Simulation summary

[r²SCAN + T-matrix and Boltzmann transport] β-SiC, Ge_C, charge +2, 2 unpaired electrons, no free-carrier scattering (remark: this method missed its lab check on dopants that give free carriers; the defect's scattering is probably a little low; leaves out scattering by the defect's spin or reorientation; may not be converged in the phonon mesh; rough, as it's largely extrapolated to long waves; rough, as its electronic state depends on the k-points): lattice thermal conductivity (LTC) with 1 × 10^21 defects/cm^3 at T = 300 K = 73.2 W/(m·K)